Computed values

Formula	Symmetry	Method	Result
Li2SiS3	Cmc21	diffusion Monte Carlo on cohesion (with LDA's fixed nodes)	atomisation energy per atom calculated with diffusion QMC 4.03 eV per atom
monoclinic ordered GeTe0.5S0.5	P2_1/m	r2SCAN+rVV10	total magnetic moment per atom 0.0 Bohr magnetons per atom
orthorhombic Ca4N2S	Cmcm	QSGW	calculated bandgap energy 2.9 eV
monoclinic HfNb6Mo2	C2/m	DFT-r2SCAN	bulk modulus K 179 GPa
hexagonal Y3AlN2	P6_3/mmc	DFT-r2SCAN	bulk modulus K 109 GPa
perovskite thulium cobaltite	-	r2SCAN+U	bulk modulus K 231 GPa
KCuPO4·H2O	P21/c	r2SCAN+U	bulk modulus K 31 GPa
orthorhombic Pr3NiSi3	Imm2	ab initio molecular dynamics (r2SCAN, at a learned potential's melting point)	mean atomic volume of the crystal at the computed melting point from first-principles molecular dynamics 24.10 Å³/atom